Q: What does ωB97M-V/C-PCM//B3LYP-D4 give for Ge–Si oxidation by H₂O₂(aq) in SiGe modeled as the Ge(SiH₃)₂(OH)-SiH₃ cluster (extra explicit H2O: 3, etchant: 1 mol/L, reaction type: multistep oxidation) (remark: this method missed its lab check; the change with temperature is unreliable; ωB97M-V's barriers for Ge and SiGe are far above those from measured etch rates)?
A: The log10 of the Eyring rate per bond in s⁻¹ (80 °C, 1 mol/L of etchant) is -1.4.

Task: estimate the CCSD(T)//ωB97X-D3(BJ) result for the bimolecular gas-phase exchange SiH₂I₂ + TiCl₄ → SiHClI₂ + TiHCl₃ (remark: not checked against measurements).
Answer: reaction enthalpy at 298 K 86.4 kJ/mol

Q: What does PBEsol on r2SCAN+rVV10 geometries give for a slab model of the tetragonal Hf₀.₅Zr₀.₅O₂ (001) surface (P42/nmc, free-standing, 4 cation layers) (indexed on a 3.6 × 3.6 × 5.2 Å cell, Hf and Zr in alternate planes, in-plane lattice relaxed, with areas as cut, bare) (remark: not checked against measurements; the film left that phase as it relaxed, and what it became depends on the search)?
A: The excess energy per surface area (mean of both faces, relative to the crystal) is 0.785 J/m².

Task: estimate the r2SCAN+rVV10 + harmonic transition-state theory on rescaled r2SCAN geometries and vibrations result for P migration by the interstitial mechanism in TaN (P-62m) (at rest P takes a site of N and pushes that atom out, in the fastest direction, along [001]) (remark: not checked against measurements; the small cell strains the interstitial, raising its energy; the small cell strains the saddle, raising its energy; one saddle of the network is mostly a move of host atoms, with an assumed prefactor; a lower path may have been missed; most of the impurity would be trapped at vacancies, so a measured diffusivity would be lower).
Answer: log10 of the diffusivity in m²/s (100 °C) -72.3, log10 of the diffusivity in m²/s (400 °C) -43.4, log10 of the diffusivity in m²/s (800 °C) -30.0, activation energy of diffusion (Arrhenius slope at 400 °C) 4.80 eV and log10 of the diffusion prefactor D0 in m²/s (400 °C) -7.4